Calculated properties

At the r²SCAN level, MnLu$_{4}$S$_{7}$ (001) (C2/m, no. 12) (remark: on the second side of (001), C next to Lu, H to S) shows a dissociative adsorption barrier of gas-phase CH$_{4}$ (r2SCAN) of 1.73 eV, a r2SCAN CH$_{4}$* dissociation barrier of 1.97 eV, a r2SCAN saddle-point energy for CH$_{4}$ dissociation of 1.73 eV and an E$_{FS}$(CH$_{4}$ dissociation, adjacent fragments, r²SCAN) of 1.60 eV.

According to r²SCAN+rVV10, Ba$_{3}$Sb$_{2}$O (010) (Pbam, no. 55) has a surface energy σ of 0.58 J/m².

According to r²SCAN, Mo$_{2}$Nb$_{5}$Ta$_{5}$ (10$\bar{1}$) (C2/m, no. 12) has a surface energy σ of 2.72 J/m².

At the r²SCAN+U level, V$_{2}$ScO$_{6}$ (Cm, no. 8) shows a theoretical band-gap energy of 0.99 eV.

According to r²SCAN, V$_{5}$Ge$_{2}$B (I4/mcm, no. 140) has a formation energy of -0.50 eV atom⁻¹.

At the RPBE level, the (100) surface of SnBi (I-4m2) shows a surface energy σ of 0.16 J/m².

At the r²SCANh level, cubic tin dioxide (Pa$\bar{3}$, no. 205) shows a theoretical E$_{g}$ (direct) of 2.67 eV, a density of 7.63 g/cm3 and an energy above the convex hull of competing phases of 104 meV/atom. Measurements on SnO2 (P42/mnm) find a band gap of 3.5 eV (approximate) and a density of 6.99 g/cm³.

According to r²SCAN, averaged at 300 K, over all directions, CdSiN2 (Pna21) has a ⟨m$_{h}$*⟩ of 1.08 mₑ.